monoclinic O2Zr, N_O–F_i, charge -1, spin 1/2, on the O site with 3 Zr at a mean 2.09 Å, about C1 symmetry, nucleus: Zr with 6 O at 2.07 to 2.35 Å, 1 N at 2.13 Å and 1 F at 2.54 Å, 2.13 Å from the atom with the most spin by DD-PBE0 on HSE06 geometries (remark: this charge is never the stable one; the isotropic part is numerically unsure by about 3 MHz; the isotropic part lacks core polarization) => a_iso(⁹¹Zr) -3.85 MHz
HfO4Zr (Pc, No. 7), Si_Hf–V_O, polar orthorhombic phase, Hf and Zr in alternate (001) planes, charge +1, spin 1/2, on the O site with 2 Hf and 2 Zr at a mean 2.19 Å, about C1 symmetry, nucleus: Zr with 6 O at 2.06 to 2.27 Å, 3.4 Å from the atom with the most spin by HSE06 (remark: hardly checked against measurements for such a metal; this charge is never the stable one; much of the isotropic part may be the PAW potential's error; the isotropic part is numerically unsure by about 3 MHz; the orbital term is left out, and may be large; the isotropic part lacks core polarization) => a_iso(⁹¹Zr) -4.35 MHz